Calculated properties

## a Si vacancy with added H near the interface of amorphous SiO2 on amorphous InGaZnO4, 1.8 Å into the amorphous SiO2 from interface 1
r2SCAN meta-GGA results
remark: one site in one model; one charge is only metastable; the passivant doesn't stay bonded at the defect; includes a wider rearrangement of the stack; its depth differs with its charge; the same calculation in HSE06 missed its lab check
Fermi level above the amorphous InGaZnO$_4$ VBM at which charge states +3 and +1 have equal formation energy: -0.62 eV

## Fe on Ga's site near the interface of amorphous Al2O3 on amorphous InGaZnO4, 0.4 Å into the amorphous InGaZnO4 from interface 2, at a site bonded to 5 O
HISS results
remark: one site in one model; the glass itself may hold the carrier
Fermi level above the amorphous InGaZnO$_4$ VBM at which charge states 0 and -1 have equal formation energy: 3.18 eV